At the HSE06 on r2SCAN geometries level, an In atom (neighbours O at 2.11, 2.13, 2.13, 2.16 and 2.21 Å; nearest metal Zn at 3.02 Å; 6.9 Å from the defect) at an O vacancy holding one H (charge 0; as H on metal; the missing O was bonded to 2 Ga and 1 Zn; nearest metals Ga at 1.8 Å, Ga at 1.8 Å, In at 3.0 Å, Zn at 3.1 Å and Zn at 4.0 Å) in low-density a-InGaZnO4 (ρ = 5.24 g/cm³) (remark: a learned potential made the glass; this form is never the stable one in HSE06) shows a spin-up minus spin-down s-electron count in the atomic PAW sphere of 0.001 electrons, a p-orbital spin population in the atom's PAW sphere of 0.000 electrons and a d spin density integrated over the atom's PAW sphere of 0.000 electrons.